According to PET-OMat-S (machine-learned potential), Ag5Pb2O6 in P-31m (+6.75% shear strain between [0001] and [11-20]) has an energy relative to the unstrained structure of 2.228 meV per atom and a shear stress τ of 0.713 GPa.
According to SevenNet-l3i5 (machine-learned potential), a nanosheet of MnI₂ (uniaxial strain ε_xx = -1%, x ∥ shortest lattice vector) has an energy relative to the unstrained structure of 0.242 meV per atom and a uniaxial membrane stress (negative in compression) of -0.156 N/m.